r²SCAN predicts that Zr4FeRh (I422, #97) has a heat of formation of -0.3 eV per atom. r2SCAN+rVV10 gives Cs2NbTe3 (Cmcm) a heat of formation of -0.9 eV per atom.